DFT results

[DD-PBE0 + transition-state theory with r2SCAN prefactors] interstitial H in amorphous InGaZnO4 of low density (5.53 g/cm³), 168-atom sample no. 6 (remark: a learned potential made the glass; the activation energy is too high, to judge by measurements): log10 of the defect's diffusivity in cm²/s (at 100 °C, Fermi level at the conduction band minimum, with trapping at charge -1) = -21.6, log10 of the defect's diffusivity in cm²/s (at 200 °C, Fermi level at the conduction band minimum, with trapping at charge -1) = -17.3, log10 of the defect's diffusivity in cm²/s (at 300 °C, Fermi level at the conduction band minimum, with trapping at charge -1) = -14.6, log10 of the defect's diffusivity in cm²/s (at 400 °C, Fermi level at the conduction band minimum, with trapping at charge -1) = -12.7